crystal; space group; system; method; remark; result
atomic N adsorbed on a free monolayer of MoS2, with one top S in 16 missing; -; at an adsorbate coverage of 0.72 per square nanometre; rev-vdW-DF2//r²SCAN+rVV10; not checked against measurements; "adsorption energy E_ads (negative = exothermic) -6.19 eV; adsorption energy referenced to half a gas-phase N₂ molecule -1.03 eV"
W(110) (bare) against a-Si₃N₄ terminated by NH₂ at 4.3 per nm² and NH at 4.3 per nm²; -; "initial uptake of tetrakis(ethylmethylamido)hafnium after the inhibitor acetic acid (100 Pa; a layer with a one-molecule gap in each cell wherever it stays), precursor pressure of 10 Pa"; transition-state theory on rev-vdW-DF2//r²SCAN+rVV10 (no better than guessing on published processes); "this method missed its lab check on sticking probabilities; first steps on ideal surfaces, not a film's selectivity; one patch of a glass that a learned potential made; the slab has a lower form; this approach missed its lab check on selectivity; uptake on Si3N4 may be too low; uptake on W(110) is rough"; "log10[uptake rate on W(110) / uptake rate on Si₃N₄] at 150 °C -14.7; log10[uptake rate on W(110) / uptake rate on Si₃N₄] at 250 °C -12.4; log10[uptake rate on W(110) / uptake rate on Si₃N₄] at 350 °C -10.9"
beta-Ga2O3; C2/m; Pt on Ga's site, octahedral Ga site, charge +1, no free-carrier scattering, 1e20 defects/cm³, 300 K, relaxation-time approximation; PBEsol (partly with r²SCAN force constants) + T-matrix and Boltzmann transport; "the same calculation in r2SCAN missed its lab check on dopants that give free carriers; the defect's scattering is probably a little low"; "cut-off frequency below which phonon modes account for 50% of the lattice heat conduction 2.1 THz; MFP below which phonons contribute 50% of the lattice thermal conductivity 70 nm"
amorphous In-Ga-Zn oxide (In:Ga:Zn = 3:1:2); -; O atom (bonded to 1 In, 1 Ga and 1 Zn at 1.86 to 2.20 Å), defect-free, quenched sample 4; r2SCAN; "such values missed their lab check; a learned potential made the glass"; "¹⁷O quadrupole coupling C_Q (eQV_zz/h) 5.43 MHz; electric field gradient asymmetry parameter 0.22"
a free-standing (111) film of 5 cation layers cut from non-polar orthorhombic (Pbcn) ZrO2; -; indexed on a 5.0 × 5.6 × 5.2 Å cell, with 1 HF taken up on each face per 48 Å² cell; one-shot HSE06 on r²SCAN+rVV10 orbitals and geometries; "this method missed its lab check; the Pbcn crystal isn't quite a minimum; it may have no barrier to the lower form; sensitive to the arrangement of H; only metastable; the k-mesh can miss a band edge"; ionization energy (IE) from the bulk VBM to the mean vacuum level of the two faces 8.68 eV
amorphous InGaZnO₄ bearing 6.9 OH groups per square nanometer; -; "surface Zn atom (bonded to 4 O, and to F of the adsorbate; 1.3 Å below the adsorbate-free surface's top heavy atom) beside reacted F2 (split into F (on Ga and Zn) and F (on Ga)), surface concentration Γ = 0.86 nm⁻²"; PBEsol ΔSCF on r²SCAN+rVV10 geometries; "its lab check passed, but had no case like this; one small patch, and a learned potential made the glass; the surface is metastable, as it has a lower form; other products may be lower"; binding energy offset of the zinc 2p3/2 photoemission peak from the substrate's own peak 0.30 eV
isolated neutral F–Os atom pair; -; lowest state found, referenced to the free atoms; scalar-relativistic CCSD(T); "not checked against measurements; lacks spin-orbit coupling, which matters here"; "potential energy of interaction with the atoms 0.8 Å apart 168.4 eV; potential energy of interaction with the atoms 0.9 Å apart 98.14 eV; potential energy of interaction with the atoms 1 Å apart 57.58 eV; potential energy of interaction with the atoms 1.1 Å apart 32.83 eV; potential energy of interaction with the atoms 1.2 Å apart 17.50 eV; potential energy of interaction with the atoms 1.3 Å apart 8.198 eV"
Ba₃Al₅; P6₃/mmc, no. 194; relaxed using the r2SCAN functional; r²SCAN + spin-orbit coupling + Boltzmann transport with a constant mean free path; not checked against measurements; "Δρ⊥/ρ0 (orbital, averaged over three axes, Bλ = 100 T·nm) 3.3 %; Δρ⊥/ρ0 (orbital, averaged over three axes, Bλ = 1000 T·nm) 53 %; three-axis-averaged longitudinal orbital magnetoresistance at Bλ = 100 T·nm 1.5 %; three-axis-averaged longitudinal orbital magnetoresistance at Bλ = 1000 T·nm 17 %"
WBe₁₂; I4/mmm, no. 139; relaxed using the r2SCAN functional; HSE06; -; "ballistic conductance per unit area across the (001) plane 0.370 ×10¹⁵ S/m²; ballistic conductance per unit area across the (100) plane 0.262 ×10¹⁵ S/m²; ballistic conductance per unit area across the (110) plane 0.276 ×10¹⁵ S/m²; ballistic conductance per unit area across the (101) plane 0.347 ×10¹⁵ S/m²; ballistic conductance per unit area across the (111) plane 0.333 ×10¹⁵ S/m²"
gas-phase electron-impact dissociative ionization TaClBr₂ + e⁻ → Cl⁺ + TaBr₂ + 2e⁻; -; -; ωB97M-V//ωB97X-D3(BJ); "not checked against measurements; a ground state's spin is unsure"; Eth (thermochemical, 0 K) 17.79 eV
H-covered NiAl(110) at a coverage of 17.3 H atoms/nm², starting from the clean surface; -; 0.92 nm² surface cell; r²SCAN+rVV10; this method missed its lab check on level shifts; "E_vac − EF 4.51 eV; work-function difference, modified minus unmodified surface -0.37 eV"
ClF3 adsorbed on fluorinated wurtzite ZnO(10-10), with 11.9 F per nm²; -; coverage 0.75 per nm², reacted: split into F2Cl (on O and Zn) and F (on Zn), 1 Cl-F bond opened; r²SCAN+rVV10; "not checked against measurements; the surface is metastable, as it has a lower form; other products may be lower"; energy change on reactive adsorption of the gas-phase molecule (negative if exothermic) -1.68 eV